Simulation summary

r2SCAN+rVV10 predicts that ZrO2:Ti (Pca2₁, Ti on 6.25% of cation sites) (one Zr30Ti2O64 quasi-random supercell as a single-domain (111) film, equibiaxial strain of +2%, Voigt axes set with 1 on the long axis and 3 on the polarization vector counted from the fluorite structure) (remark: not checked against measurements) has an elastic modulus C44 of 77 GPa, an elastic modulus C55 of 52 GPa and an elastic modulus C66 of 96 GPa.
HSE06 on r2SCAN geometries gives an H atom (of a hydroxyl; nearest O at 0.978 and 2.04 Å; its O has In at 2.17 Å (which has 5 O), In at 2.32 Å (6 O), In at 2.37 Å (6 O)) at interstitial H (charge -1; as a hydroxyl; nearest metals In at 2.6 Å, In at 2.7 Å, In at 2.8 Å, In at 2.9 Å and In at 3.1 Å) in amorphous ternary oxide containing indium and gallium in a mole ratio of 3 to 1 (remark: such values missed their lab check, which had only other elements; a learned potential made the glass; it may ionize in a larger cell; metals trap two of the electrons, and in HSE06 such forms are almost never as stable as charge +1) a ²H quadrupolar coupling constant (C_Q) of 0.262 MHz and a η_Q of 0.06.
r2SCAN+rVV10 predicts that the reaction [C4H10N]* + MoCl5 → Cl* + [C4H10N]MoCl4 at a full inhibitor layer of butylamine (bound by BuNH2 → C4H10N* + ½ H2; 6.1 per nm²) on clean W(110) surface (in-plane cell area 1.48 nm²) (remark: not checked against measurements; the top may be a constrained point on the way into the layer) has a ΔE_TS (vs. separated reactants) of -0.03 eV.
transition-state theory on rev-vdW-DF2//r2SCAN+rVV10 gives the reaction Ru(tmm)(CO)3 → C7H5O3Ru* + H* (by C-H scission; Ru(tmm)(CO)3 = tricarbonyl(trimethylenemethane)ruthenium) at a full inhibitor layer of benzaldehyde (bound by benzaldehyde → C7H5O* + ½ H2; 2.5 per nm²), less one molecule per cell, on clean Ru(0001) surface (at a gas pressure of 10 Pa, in a 1.57 nm² simulation cell) (remark: not checked against measurements; assumes that the H is carried off; with estimated vibrations) a log₁₀ of the net reaction rate per surface site (s⁻¹) at 150 °C, side reactions ignored of 0.0, a log₁₀ of the net reaction rate per surface site (s⁻¹) at 250 °C, side reactions ignored of -0.3 and a log₁₀ of the net reaction rate per surface site (s⁻¹) at 350 °C, side reactions ignored of -0.4.
LC-ωPBE-D3(BJ)/SMD//B3LYP-D4 predicts that neutral Ge–Si bond hydrolysis in Ge(SiH3)3–SiH3 (SiGe cluster model) in water (+3 explicit H2O, pure H2O, direct, no adduct) (remark: this method missed its lab check) has a ΔG(separated reactants → reactant complex) at 25 °C of 23.9 kJ/mol, a relative free energy of the TS (Ge-O formation, Ge-Si cleavage and H transfer, separated reactants = 0, 25 °C) of 224.2 kJ/mol and a ΔG of the product complex vs. separated reactants (25 °C) of 47.9 kJ/mol.
ωB97M-V//ωB97X-D3(BJ) predicts that the gas-phase dissociative electron attachment e⁻ + Si(NH2)(OMe) → Si(OMe) + NH2⁻ (remark: not checked against measurements) has a 0 K thermochemical threshold energy of 3.85 eV.
B2GP-PLYP-D3(BJ)//ωB97X-D3(BJ) gives the gas-phase dissociative electron attachment e⁻ + In(dmae) → In + dmae⁻ (dmae: 2-dimethylaminoethoxo) (remark: not checked against measurements) a 0 K thermochemical threshold energy of 2.20 eV.
scalar-relativistic PBE0 gives the isolated neutral Mg–Cd diatomic system (lowest electronic state found, relative to the separated-atom limit) (remark: not checked against measurements) a potential energy of interaction with the atoms 1.8 Å apart of 5.738 eV, a potential energy of interaction with the atoms 2 Å apart of 3.118 eV, a potential energy of interaction with the atoms 2.2 Å apart of 1.661 eV, a potential energy of interaction with the atoms 2.4 Å apart of 0.842 eV, a potential energy of interaction with the atoms 2.6 Å apart of 0.385 eV and a potential energy of interaction with the atoms 2.8 Å apart of 0.137 eV.
ωB97M-V//r2SCAN+rVV10 gives the reaction Hf(NMe2)4 → HfC8H24N4(H)* (in which the surface's O-H bond parts, with what it took from the surface in brackets; Hf(NMe2)4 = tetrakis(dimethylamido)hafnium) at a full inhibitor layer of CF3COOH (bound by CF3COOH + OH* → C2O2F3* + H2O; 4.2 per nm²), less one molecule per cell, on amorphous HfO2 with 6.7 OH/nm² (in-plane cell area 1.19 nm²) (remark: not checked against measurements; from a constrained structure, not a true saddle; one patch of a glass that a learned potential made) a ΔE_TS (vs. separated reactants) of -0.81 eV, an activation barrier from the adsorbed state of 0.20 eV and a transition-state destabilization by the inhibitor (positive if raised), inhibited minus uninhibited surface at their respective best sites of 1.83 eV.
DLPNO-CCSD(T)/CBS//B3LYP-D4 plus ωB97M-V/SMD solvation predicts that the aqueous-phase scission of the Si-O linkage by F⁻ in the Si(OSiH3)2(CH3)-OSiH3 cluster representing a low-κ organosilicate dielectric (3 additional explicit water molecules, 1 M etchant, associative mechanism) (remark: this method missed its lab check; the change with temperature is unreliable) has a base-10 logarithm of the per-bond Eyring rate in s⁻¹ at 80 °C and an etchant concentration of 1 mol L⁻¹ of -1.9.
ωB97M-V//ωB97X-D3(BJ) predicts that the gas-phase dissociation WF3⁺ → WF2 + F⁺ (remark: not checked against measurements; includes a large, rough spin-orbit shift; a ground state's spin is unsure; spin-contaminated) has a fragmentation energy at 0 K of 14.16 eV.
HSE06//r2SCAN+rVV10 predicts that the removal of one surface atom as SiH4(g) on initially clean Si(111)-(2×2) adatom–rest-atom surface after adsorption of 7.8 H atoms per nm² (1.53 nm² slab cell) (remark: not checked against measurements; a rebuilt layer, which a real surface needn't reach; an upper bound) has a removal energy at the easiest site found, with any ligands taken from the surface of 3.76 eV.
CCSD(T)//ωB97X-D3(BJ) gives ion-pair production in the gas phase (e + GeH(NH2) → GeH⁺ + NH2⁻ + e) (remark: not checked against measurements) a 0 K thermochemical threshold energy of 10.82 eV.
rev-vdW-DF2 gives adsorbed layer of C atoms on Al-terminated NiAl(100) (slab cell with a surface area of 1.0 nm²) (remark: not checked against measurements; the surface itself rearranges) an average formation energy per adsorbed species at 9.0 per square nanometre, relative to CH4 and H2 in the gas phase of 1.70 eV.
PBEsol gives AlN (wurtzite), B content 12.5% of cation sites (fully relaxed, one Al42B6N48 SQS, uniform switching through the layered hexagonal (P6_3/mmc) structure) (remark: the same calculation in r2SCAN+rVV10 missed its lab check; real films switch at far lower fields) an ideal coercive field from the steepest point of the switching energy profile, forward of 30.6 MV/cm and an ideal coercive field from the steepest point of the switching energy profile, backward of 30.5 MV/cm.
LAK on r2SCAN geometries gives a Zn atom (bonded to 5 O; to 4 O without the defect; 2.70 Å from the defect) at interstitial H (charge -1; as a hydroxyl; nearest metals Ga at 2.3 Å, In at 2.4 Å, In at 2.6 Å, Zn at 2.7 Å and In at 2.9 Å) in amorphous In-Ga-Zn oxide (In:Ga:Zn = 2:1:2) (remark: such values missed their lab check; a learned potential made the glass; metals trap two of the electrons, and in HSE06 such forms are almost never as stable as charge +1; the sign means little, as η is near 1) a C_Q (e²qQ/h) of ⁶⁷Zn of 17.0 MHz.